MnP-structure NiSi(001) (Si-terminated) with one O_ads per cell, cut leaving the top layer 0.59 Å over a (Ni) layer, lateral cell area 103 Å² | r²SCAN (remark: the bare face reconstructs in this cell) | average Si–O bond length between deposited atoms and the substrate: 1.69 Å
Si-terminated fluorite NiSi2(111) with one adsorbed O atom per cell, cut with its top layer 0.78 Å above the next (Ni) layer, 151 Å² surface cell | r²SCAN | average Si–O bond length between deposited atoms and the substrate: 1.54 Å